r2SCAN meta-GGA run on monoclinic HfTi₅Mo₂Ga₄ in C2/m, +0.8% (001) biaxial strain finished: D(E) averaged from about 0.4 eV below to about 0.4 eV above EF = 0.533 states/eV per atom, total energy per atom referenced to zero strain = 1.722 meV atom⁻¹, ⟨σ∥⟩ (tension positive) = 2.154 GPa
HSE06 hybrid DFT run on ZrPd2Hg in Fmmm finished: D(E) averaged from about 0.4 eV below to about 0.4 eV above EF = 0.500 states/eV per atom, maximum phonon frequency at Γ (simulation cell) = 198.2 1/cm
r2SCAN meta-GGA run on Zr4CO3 in Pm-3m finished: D(E) averaged from about 0.4 eV below to about 0.4 eV above EF = 0.414 states/eV per atom, maximum phonon frequency at Γ (simulation cell) = 532.4 1/cm
r2SCAN meta-GGA run on MgPbGeO4 in Pmc21 finished: D(E) averaged from about 0.4 eV below to about 0.4 eV above EF = 0.109 states/eV per atom
TM run on Sc4HfZrN4 in C2/m finished: D(E) averaged from about 0.4 eV below to about 0.4 eV above EF = 0.466 states/eV per atom, formation energy referenced to the Immm phases of Sc₂ZrN₂ and Sc₂HfN₂ = -0.103 meV atom⁻¹
HSE06 hybrid DFT run on orthorhombic Ti₃MoW₂Ge₂Si in Amm2 finished: D(E) averaged from about 0.4 eV below to about 0.4 eV above EF = 0.502 states/eV per atom, Hill shear modulus = 91.48 GPa, Young's modulus (Voigt–Reuss–Hill average) = 238.2 GPa, maximum phonon frequency at Γ (simulation cell) = 469.2 1/cm, formation energy referenced to the P6̄2m phases of Ti₃Mo₃Ge₂Si and Ti₃W₃Ge₂Si = -1.562 meV atom⁻¹, Poisson's ratio (Hill) = 0.302
optPBE-vdW run on monoclinic Ti₁₀CdIn in C2/m, -1% [100] uniaxial strain finished: D(E) averaged from about 0.4 eV below to about 0.4 eV above EF = 1.390 states/eV per atom, total energy per atom referenced to zero strain = 0.422 meV atom⁻¹, uniaxial stress σ (positive in tension) = -0.511 GPa
DFT-LDA run on trigonal Zr₂TiMo₃N₆ in P312 finished: D(E) averaged from about 0.4 eV below to about 0.4 eV above EF = 0.352 states/eV per atom
r2SCAN meta-GGA run on 1T-VTe₂ finished: D(E) averaged from about 0.4 eV below to about 0.4 eV above EF = 0.704 states/eV per atom, spin polarization near the Fermi level = 71.45 %, maximum spin magnetic moment on a single atom = 1.618 μB
DFT (PBEsol) run on trigonal Sn₇Ge₄Si in P3m1 finished: D(E) averaged from about 0.4 eV below to about 0.4 eV above EF = 0.135 states/eV per atom
PBEsol+D3 run on tetragonal InBi in P4/nmm finished: D(E) averaged from about 0.4 eV below to about 0.4 eV above EF = 0.354 states/eV per atom
LDA+SOC run on monoclinic Zr₂VN₃ in C2/m finished: D(E) averaged from about 0.4 eV below to about 0.4 eV above EF = 0.594 states/eV per atom, maximum spin magnetic moment on a single atom = 0.318 μB, largest magnitude of the atomic orbital moment μL = 0.007 μB